Ni2GaSnAl (P2/c), 2 + 2 superlattice | vdW-DF2 | DOS within ~0.4 eV of EF: 0.271 states/eV per atom
TaAs (Pnma) | MS-PBEl | DOS within ~0.4 eV of EF: 0.366 states/eV per atom
CrCoCuIn (P4/nmm), 1 + 1 superlattice | r²SCAN (remark: doubtful: it relaxed to a cell whose proportions differ from the given one's by over 8%) | DOS within ~0.4 eV of EF: 0.614 states/eV per atom | spin polarization near the Fermi level: 38.07 % | largest on-site spin moment: 2.967 μB
1T-CrTe2 | HSE | DOS within ~0.4 eV of EF: 0.391 states/eV per atom | spin polarization near the Fermi level: 11.64 % | largest on-site spin moment: 3.337 μB
monoclinic HfTiWAl2Ga (No. 8), SL with (m, n) = (1, 1) | DFT-LDA | DOS within ~0.4 eV of EF: 0.684 states/eV per atom
tetragonal GeSnC (No. 109) | HSE (remark: doubtful: it relaxed to a cell whose proportions differ from the given one's by over 8%) | DOS within ~0.4 eV of EF: 0.254 states/eV per atom
hexagonal Rh6FeIr (No. 187), SL with (m, n) = (1, 1) | GGA-PBEsol | DOS within ~0.4 eV of EF: 1.246 states/eV per atom | spin polarization near the Fermi level: 11.87 % | largest on-site spin moment: 3.012 μB
Ti4CO2N (P4/mmm), 1 + 1 superlattice | HSE | DOS within ~0.4 eV of EF: 0.388 states/eV per atom
tetragonal GdZn2Ge2 (No. 139) | GGA-PBEsol | DOS within ~0.4 eV of EF: 0.600 states/eV per atom | spin polarization near the Fermi level: -48.09 % | largest on-site spin moment: 6.742 μB
Sn2Bi2Te3Se3 (Pm), 1 + 1 superlattice | r2SCAN+rVV10 | DOS within ~0.4 eV of EF: 0.372 states/eV per atom
NiPtZn6 (P4/nmm), 2 + 2 superlattice | AM05 | DOS within ~0.4 eV of EF: 0.267 states/eV per atom
MnNiS2 (P-4m2) | rev-vdW-DF2 | DOS within ~0.4 eV of EF: 0.694 states/eV per atom
orthorhombic ScCo2AlGa (No. 65), SL with (m, n) = (1, 1) | r²SCAN | DOS within ~0.4 eV of EF: 0.609 states/eV per atom
In2SeS (P4/mmm), 3 + 3 superlattice | r²SCAN | DOS within ~0.4 eV of EF: 0.429 states/eV per atom
hexagonal NbMoCN (No. 187), SL with (m, n) = (4, 4) | TM | DOS within ~0.4 eV of EF: 0.508 states/eV per atom
PdPt2NiSiGe (P3m1), 4 + 4 superlattice | BEEF-vdW | DOS within ~0.4 eV of EF: 0.334 states/eV per atom